First-principles data

formula  space group  system  theory  remark  result
(101) surface of α-cristobalite SiO2 with a single-silanol density of 4.9 nm⁻²  -  Cl atom (in Cl3HMoS; bonded to Mo; one of 3 alike) of the adsorbed product of the step O-MoCl4* + H2S → O-MoCl3(SH)* + HCl (earlier: MoCl5 binds at O-H and loses Cl as HCl), θ = 0.61 nm⁻²  HSE06 ΔSCF on r2SCAN+rVV10 geometries  its lab check passed, but had no case like this; the product may have lower forms  chlorine 2p3/2 ionisation energy referred to the adsorbate-free surface's vacuum level after calibration against a single measured line 204.91 eV
amorphous Si3N4 with surface densities of 4.3 NH2 and 4.3 NH per nm²  -  (cyclopentadienyl)tris(dimethylamido)hafnium adsorbed on a full inhibitor layer of butanoic acid (bound by nPrCOOH + NH2* → C4H7O2* + NH3; 4.3 per nm²), cell footprint 1.16 nm²  transition-state theory on r2SCAN+rVV10  not checked against measurements; one patch of a glass that a learned potential made; the slab has a lower form; with estimated vibrations  activation energy of non-dissociative desorption at 250 °C (Arrhenius) 0.77 eV; log10 of the frequency factor for molecular desorption in s⁻¹ at 250 °C 19.1; lg(k_des/s⁻¹), molecular desorption, T = 150 °C 9.9; lg(k_des/s⁻¹), molecular desorption, T = 250 °C 11.7; lg(k_des/s⁻¹), molecular desorption, T = 350 °C 12.9
magnesium substituted on the hafnium site at the 180° domain wall on (010) in ferroelectric Pca2_1 HfO2  -  locally Pbca boundary, tetragonal motif reversed, polar layers not offset, defect with charge -2 at (0, 0, 0) in the paraelectric parent cell, 53 Å² of boundary per defect, boundary motion via O ions crossing the metal-atom plane  r2SCAN on r2SCAN+rVV10 geometries  not checked against measurements  domain-wall motion barrier without the defect, for the same wall area 0.856 eV
cleavage of the CBr2I–Br bond in gas-phase CBr3I  -  -  PBE0-D3(BJ)//ωB97X-D3(BJ)  not checked against measurements  ΔE_diss(0 K) 2.14 eV
gaseous Ru(CO)3(OH2)⁺  -  doublet, cation of: aquatricarbonylruthenium  ωB97X-D3(BJ)  -  Hirshfeld atomic charge of Ru 0.42 e; lowest carbonyl ligand Hirshfeld charge q(CO) 0.06 e; most positive carbonyl ligand charge (Hirshfeld) 0.12 e; Hirshfeld charge on the aqua ligand 0.27 e; Hirshfeld spin on Ru 0.98; minimum Hirshfeld spin population on a single CO ligand 0.00
interstitial F in the Ir(111) subsurface  -  F in its lowest-energy position at 2.15–4.3 Å depth, 1.7 atoms nm⁻²  rev-vdW-DF2  -  height of the fluorine atom over the uppermost atoms of the pristine surface -3.49 Å; distance from the fluorine atom to its nearest iridium neighbor 1.99 Å; AIM atomic charge q_F -0.62 e
N on O's site in amorphous InGaZnO4 (cooled at 3 K/ps)  -  at an O site originally bonded to Ga at 1.82 Å, Zn at 1.91 Å, In at 2.07 Å, Fermi level at the conduction band minimum, against ½N2 and ½O2  r²SCAN  a learned potential made the glass; not checked against measurements, and a related check on crystals missed; a single hole may be bound too weakly; one site in one model  defect formation energy, q = 0 4.27 eV
Nb  -  migration of the N interstitial, path: the lowest for long-range travel  GGA-PBEsol  this method makes the host too soft in shear; an unconfirmed saddle; this method missed its lab check  migration energy Em at ΔV/V0 = -1.5% (hydrostatic) 1.512 eV; migration energy Em at ΔV/V0 = +1.5% (hydrostatic) 1.439 eV; minimum hopping barrier among orientations at ε_biaxial = -2% in the (110) plane 1.480 eV; minimum hopping barrier among orientations at ε_biaxial = +2% in the (110) plane 1.531 eV; activation energy for migration in the most favorable orientation, uniaxially stressed along [100] to -1% strain 1.469 eV; activation energy for migration in the most favorable orientation, uniaxially stressed along [100] to +1% strain 1.520 eV
the gas-phase reaction In(acac) → In + acac  -  acac: acetylacetonato  CCSD(T)//PBE0-D3(BJ)  not checked against measurements; spin-orbit coupling is treated only roughly  DH_298 (bond dissociation enthalpy) 371.7 kJ/mol
gas-phase dissociation SiMe2(vinyl) → SiMe(vinyl) + CH3  -  -  PBE0-D3(BJ)//ωB97X-D3(BJ)  not checked against measurements  ΔE_diss(0 K) 2.78 eV
HfSiO4  I41/amd  Cu migration by the interstitial mechanism, path: the lowest for long-range travel along one line, charge +2  HSE  the supercell may bias an open shell's anisotropy; not checked against measurements  strain derivative of the migration barrier for biaxial strain in the (001) plane (tensile positive) -31 meV/%; strain coefficient of the migration energy under uniaxial tension along [100] -15 meV/%
gas-phase reaction SiCl4(OH2) → SiCl4 + H2O  -  -  CCSD(T)//PBE0-D3(BJ)  not checked against measurements; a ligand is only loosely held  DH_298 (bond dissociation enthalpy) 2.1 kJ/mol
Cu(111) (clean surface)  -  ordered monolayer of the phosphonic acid C6H7O3P (R-PO(OH)2 → RPO3H* + ½ H2, R = phenyl), molecular coverage 3.64 nm⁻², 1 per periodic cell  BEEF-vdW on rev-vdW-DF2 geometries  this kind of calculation missed its lab check; such changes were mostly too negative  ΔWF upon coating -1.16 eV
clean TiN(100)  -  reaction [C2H2N3]* + Ru(EtCp)2 → EtCp* + [C2H2N3]Ru(EtCp)* (Ru(EtCp)2 = bis(ethylcyclopentadienyl)ruthenium) at a full inhibitor layer of 1,2,4-triazole (bound by triazole → C2H2N3* + ½ H2; 5.6 per nm²), less one molecule per cell,, cell footprint 1.78 nm²  optB88-vdW//r2SCAN+rVV10  not checked against measurements; a lower path may exist; from a constrained structure, not a true saddle  ETS − E(separated reactants) 4.65 eV; transition-state energy relative to the adsorbed state 5.81 eV
clean Ge(001)-2×1  -  band of the Ge-Si stretch of SiH2 bonded to Ge and Si (one mode per cell) at the reacting site after the step Si2H6(g) → Si2H5* + H* (at neighbouring atoms of two dimers in one row (bare Ge and bare Ge)), 2.6 nm² cell  GGA-PBEsol  not checked against measurements; the product may have lower forms; rough, from few k-points  in-plane infrared intensity Ix + Iy per cell 0.6 km/mol
SrSnO3 perovskite  -  orthorhombic Pnma, fully relaxed, pseudocubic setting with a ≤ b ≤ c  r2SCAN+rVV10  this method missed its lab check  wavenumber of the soft transverse optical phonon polarised along a 149 cm-1; frequency of the soft mode polarized along b 151 cm-1; frequency of the soft mode polarized along c 151 cm-1; fractional soft-mode contribution to ε_ion along a 0.30; soft-mode fraction of the ionic dielectric constant along b 0.15; Δε_soft/ε_ion along c 0.15
Mo2N  I41/amd  free-standing 0.75 nm thick (101) film, 12 atomic layers, both faces Mo-terminated and cut 0.94 Å above the next Mo/N layer  r²SCAN  -  Fermi-level DOS per atom 0.704 states/(eV atom)
aqueous conversion of [Sn(OH)(H2O)3]⁺ (distorted seesaw, singlet) to [Sn(OH)(H2O)2]⁺ (trigonal pyramidal, singlet)  -  equation balanced using liquid H2O  LC-ωPBE-D3(BJ)/SMD//B3LYP-D4 with no outer waters  not checked against measurements  ΔG⦵ at 25 °C -2.4 kJ/mol
gaseous Fe(dmap)2  -  dmap: 1-dimethylamino-2-propoxo  PBE0-D3(BJ)  a ground state's spin is unsure  E(triplet) − E(quintet) 34.5 kJ/mol; energy of the broken-symmetry singlet relative to the quintet 82.6 kJ/mol
As-doped 4H-SiC (P6₃mc, 0.781% of C sites substituted, 3.8×10²⁰ cm⁻³)  -  periodic array of neutral dopants, site beside 4 Si (hexagonal), at the undoped r2SCAN lattice, site symmetry 3m  r²SCAN  not checked against measurements; another form is close in energy, and other methods may prefer it  stress-free strain along c 0.206 %; relative change in lattice parameter perpendicular to c at zero stress 0.190 %; Δa/a per unit doping concentration 5.16 Å³; theoretical shift in band-gap energy when only the dopants' lattice strain is included 0.000 eV
adsorbate-free Ru (0001) facet  -  surface Ru atom (bonded to 9 Ru, and to Cl of the adsorbate; level with the adsorbate-free surface's top heavy atom; one of 3 alike) beside reacted AlCl3 (split into AlCl2 (on Ru) and Cl (on Ru)), θ = 0.99 nm⁻²  RPBE ΔSCF on r2SCAN+rVV10 geometries  its lab check passed, but had no case like this; other products may be lower  Fermi-referenced Ru 3d5/2 XPS binding energy calibrated to a single measured peak 279.75 eV; Ru 3d5/2 binding energy shift relative to the substrate peak -0.25 eV
In-Ga-Zn oxide (amorphous, 2:2:1 metal atomic ratio)  -  O atom (neighbours Ga at 1.89 Å (which has 4 O), In at 2.12 Å (6 O), In at 2.31 Å (5 O)), quenched, defect-free, sample ID 1, 1 eV broadening applied, energy calibrant: measured ZnO peak  r2SCAN with half a core hole  such values missed their lab check; a learned potential made the glass  onset energy of the oxygen K-edge NEXAFS spectrum at the 0.25 Mb level 531.76 eV; intensity-weighted mean energy of the O K-edge absorption (528–548 eV) 538.13 eV; O K-edge NEXAFS peak position (1st of 2) 533.9 eV; energy position of oxygen K-edge XANES peak 2 of 2 537.0 eV
zero-bias junction of FE ZrO2(111) (Pca2_1) with N-terminated MoN(0001) on both sides  -  6 cation planes thick, NiAs-type MoN strained to fit the film, abrupt single-domain model, polarization counted from cubic fluorite, at the interface that the polarization points away from  r2SCAN+rVV10  not checked against measurements; an electrode reconstructed; the film became distorted at an interface  out-of-plane separation Δz between the film's outermost cations and the electrode's terminating plane 2.48 Å; buckling of the first electrode layer 0.15 Å; Bader charge per unit area of the electrode half nearer the interface -1.85 e/nm²; average net Bader charge of the outermost O in the film -1.05 e; largest outward offset of the film's O from its terminal cation layer 1.18 Å
thermal ALD of CuAl2 on Al-terminated θ-CuAl2(001) from Cu(hfac)2, then AlH(CH3)2  -  doses: 10 Pa for 2 s then 100 Pa for 10 s, with 5 s purges, hfac: hexafluoroacetylacetonate  a mean-field microkinetic model on optB88-vdW//rev-vdW-DF2 (worse than guessing on published processes)  this model missed its lab check; the precursor already loosens a ligand as it lands; the model has no sink for the precursor's carbon, so any that stays limits growth; saturation is unsure, as dense layers rebuild the surface; no growth of CuAl2, with solid Al2O3 favoured; that may be false, as this functional puts deposition too far uphill; the co-reactant alone keeps depositing its own metal  net Al deposition per ALD cycle at 100 °C 0.00 atoms/nm²; net Cu deposition per ALD cycle at 100 °C 0.00 atoms/nm²